At the hybrid DFT (HSE06) level, LuAuSi (space group P-6m2) (remark: doubtful) shows a near-Fermi-level density of states (DOS, window half-width ≈ 0.4 eV) of 0.174 states/eV per atom.